Q: What does LDA give for half-Heusler ScNiSb (F$\bar{4}$3m, No. 216)?
A: The ν$_{VRH}$ is 0.248, the polycrystalline longitudinal sound velocity is 5.691 km s⁻¹, the polycrystalline shear wave velocity is 3.294 km s⁻¹ and the Debye temperature from elastic constants is 416.4 K.

Q: What does PET-OMAD-S (machine-learned potential) give for rhombohedral YSc$_2$In$_2$N$_5$ (R3m, No. 160) (+0.75% uniaxial strain along [11-20])?
A: The volume is 12.4 Å³/atom.